First-principles data

1. an As vacancy near the interface of pseudomorphic In0.5Ga0.5P on GaAs(001), 2.1 Å into the GaAs from interface 1, at a site bonded to 4 Ga: HISS (remark: one site in one model; shallow levels aren't counted; the defect moves or rebonds away from this site) charge state with minimum formation energy at the GaAs VBM 3 e, stable defect charge state at EF = EC of GaAs -3 e